Computed values

| formula | space group | theory | formation enthalpy [eV atom⁻¹] |
|---|---|---|---|
| rhombohedral TlGe3SbTe5 | No. 160 | r2SCAN+rVV10 | -0.1 |